Computed values

formula & space group & functional & calculated energy band gap [eV] \\
\hline
Cu16B16PoS31 & P2 & r2SCANh & 2.31 \\
NaCa(BF$_{4}$)(SO$_{4}$) & I$\bar{4}$m2 & HSE06 & 7.91 \\
PbTcO$_{3}$ & C2/c & HSE06 & 2.42 \\
SrCaAlSbO$_{6}$ & Pc & DD-r2SCANH with spin-orbit coupling & 6.18 \\
Ca3InAs3 & Pnma & HSE06 & 1.36 \\
ordered Ga$_{0.5}$Al$_{0.5}$S & C2/c & HSE06 & 2.28 \\
RbLiCN$_{2}$ & P4/nmm & HSE06 & 4.45 \\
LiHgBO$_{3}$ & P$\bar{6}$ & HSE06 & 2.49 \\
SrCaSn & Pnma & HSE06 & 0.64 \\
Li$_{2}$Tl$_{2}$GeS$_{4}$ & C222 & DD-RSH-CAM with spin-orbit coupling & 3.39 \\
UTaN$_{3}$ & Pnma & HSE06 & 0.49 \\
GeW$_{2}$Se$_{4}$S & P3m1 & HSE06 & 1.57 \\